Calculated properties

## CoAgAl2 (P4/mmm), Cu substituting for Ag, under -3% of biaxial strain in the (001) plane (on the ordered crystal's own axes), 1 in 8
AM05 results
electronic DOS in a window of about ±0.4 eV centered on the Fermi energy: 0.450 states/eV per atom
cell spin magnetic moment: 0.000 μ_B
maximum local spin moment: 0.001 μ_B